Computed values

formula & symmetry & system & theory & remark & result \\
\hline
Rh & Fm-3m & - & DFT (PBEsol) & - & density of states within about 0.2 eV of the Fermi level 1.290 states/eV per atom; mean Fermi velocity 6.187 10⁵ m/s \\
Pt1 Te6 Ti2 & C2/m, no. 12 & at 6 GPa & optB86b-vdW & - & density of states within about 0.2 eV of the Fermi level 0.606 states/eV per atom \\
V2Pt3 & Immm & at 1.5 GPa & DFT-LDA & - & density of states within about 0.2 eV of the Fermi level 0.835 states/eV per atom \\
C5H12Te4 & I-4 & - & rVV10 & - & bulk modulus 13 GPa \\
TiNb15 & Pm-3m & +0.8% biaxial strain in the (110) plane & HSE06 hybrid DFT & - & calculated band gap 0.00 eV \\
Ca3Ag2Zn2P4 & P-3m1 & - & r2SCAN meta-GGA & - & lattice constant a 4.212 Å; lattice constant c 14.51 Å; density 4.398 g/cm³; mean distance to the nearest neighbour 2.610 Å \\
Ta3W2Nb3 & Imm2 & at 8 GPa & DFT (PBEsol) & - & density of states within about 0.2 eV of the Fermi level 0.983 states/eV per atom \\
La2PbHfO6 & R3 & - & DFT (PBEsol) & - & volume 15.9 Å³ per atom \\
C5 Ta4 & I4/m, no. 87 & - & SevenNet-l3i5 (machine-learned potential) & - & shear modulus (Hill average) 153.8 GPa; Young's modulus (Hill average) 386.7 GPa; elastic constant C11 486.1 GPa; elastic constant C12 131.1 GPa; elastic constant C13 145.5 GPa; elastic constant C33 586.3 GPa \\
Ru2Ge3 & C2/c & - & r2SCAN meta-GGA & - & formation energy -0.21 eV per atom \\
Ge1 Rh4 Ti1 Zn2 & P4/mmm, no. 123 & +2% biaxial strain in the (001) plane & HSE06 hybrid DFT & doubtful & energy relative to the unstrained cell 9.438 meV/atom \\
Hf2 S5 Te3 Zr2 & Pm, no. 6 & -3.6% uniaxial strain along [001] & rev-vdW-DF2 & - & density of states within about 0.4 eV of the Fermi level 0.201 states/eV per atom; energy relative to the unstrained cell 11.16 meV/atom; uniaxial stress, positive in tension -3.784 GPa \\
Cd1 In1 Li1 Se3 & Cm, no. 8 & - & HSEsol & - & mean electron effective mass 0.17 electron masses \\
Hg1 Pb1 Se4 Sn2 & Imma, no. 74 & Imma order with 62% unlike pairs & DFT (PBEsol) & - & volume 26.0 Å³ per atom \\
Au1 Cd2 Co2 Rh1 Ta2 & P-4m2, no. 115 & +1% biaxial strain in the (110) plane & BEEF-vdW & - & net magnetic moment 0.14 μB per atom \\
Pd8 Pt4 Sc1 Zr3 & I4/mmm, no. 139 & - & GAM & - & calculated band gap 0.00 eV \\